DFT results

When an O atom (neighbours Ga at 1.92 Å (which has 3 O), Zn at 1.93 Å (3 O), Zn at 1.94 Å (4 O), Zn at 2.08 Å (4 O); 2.83 Å from the defect) at an O vacancy (charge 0; the missing O was bonded to 2 Ga and 1 Zn; nearest metals Ga at 1.5 Å, Ga at 1.6 Å, Zn at 1.9 Å, Zn at 3.1 Å and Ga at 3.7 Å) in InGaZnO₄ in a low-density amorphous state at 5.24 g/cm³ is calculated with r2SCAN (remark: not checked against measurements; a learned potential made the glass; with the core hole its sign may differ), the initial-state ΔBE(O 1s) vs. the O mean in the defect-free film is 0.96 eV and the initial-state O 1s core-level shift (CLS) from the same atom's binding energy in the pristine structure is 0.62 eV.